Calculated properties

RbNa2Cu3As2 [R-3m] by r²SCAN shifted to the HSE06 gap → static refractive index n(0) 3.04, electronic contribution to the dielectric constant 9.24, refractive index n (λ = 589 nm) 4.30, birefringence Δn at long wavelengths 0.380, birefringence value (Δn) at λ = 589 nm 1.526, photon energy at which the direct absorption coefficient reaches 1 μm⁻¹ 1.22 eV
Ba3Sr3Bi2N2 [P63/mmc] by r²SCAN shifted to the HSE06 gap with spin–orbit coupling → static refractive index n(0) 3.04, electronic contribution to the dielectric constant 9.26, refractive index n (λ = 589 nm) 3.40, birefringence Δn at long wavelengths 0.033, birefringence value (Δn) at λ = 589 nm 0.009, photon energy at which the direct absorption coefficient reaches 1 μm⁻¹ 1.14 eV
Dy5Ho3N8 [R-3m] by r²SCAN shifted to the HSE06 gap → static refractive index n(0) 3.10, electronic contribution to the dielectric constant 9.61, refractive index n (λ = 589 nm) 2.91, birefringence Δn at long wavelengths 0.000, birefringence value (Δn) at λ = 589 nm 0.001, photon energy at which the direct absorption coefficient reaches 1 μm⁻¹ 1.18 eV
Mn(HSO4)2·H2O [P21/c] by r²SCAN+U+rVV10 shifted to the HSE06 gap → static refractive index n(0) 1.60, electronic contribution to the dielectric constant 2.55, refractive index n (λ = 589 nm) 1.61, birefringence Δn at long wavelengths 0.034, birefringence value (Δn) at λ = 589 nm 0.035, reciprocal dispersive power 79
RbPb2LaCl8 [Pmmm] by r²SCAN shifted to the HSE06 gap with spin–orbit coupling → static refractive index n(0) 1.95, electronic contribution to the dielectric constant 3.82, refractive index n (λ = 589 nm) 2.02, birefringence Δn at long wavelengths 0.012, birefringence value (Δn) at λ = 589 nm 0.012, reciprocal dispersive power 20
CrV(PO4)2 [P1] by r²SCAN+U shifted to the HSE06 gap → static refractive index n(0) 1.83, electronic contribution to the dielectric constant 3.34, refractive index n (λ = 589 nm) 1.89, birefringence Δn at long wavelengths 0.074, birefringence value (Δn) at λ = 589 nm 0.052, photon energy at which the direct absorption coefficient reaches 1 μm⁻¹ 2.36 eV
AcNiPuO6 [P312] by r²SCAN+U shifted to the HSE06 gap → static refractive index n(0) 2.24, electronic contribution to the dielectric constant 5.00, refractive index n (λ = 589 nm) 2.40, birefringence Δn at long wavelengths 0.082, birefringence value (Δn) at λ = 589 nm 0.121, photon energy at which the direct absorption coefficient reaches 1 μm⁻¹ 2.78 eV
cadmium telluride [P63/m] by r²SCAN+rVV10 shifted to the HSE06 gap → static refractive index n(0) 2.44, electronic contribution to the dielectric constant 5.95, refractive index n (λ = 589 nm) 2.81, birefringence Δn at long wavelengths 0.038, birefringence value (Δn) at λ = 589 nm 0.030, photon energy at which the direct absorption coefficient reaches 1 μm⁻¹ 1.82 eV; vs measured: CdTe (F-43m): electronic permittivity = 7.3 (single crystal, 293 K, polished on cloth, infrared reflectivity); CdTe (zincblende, F-43m): refractive index = 2.8 (300 K)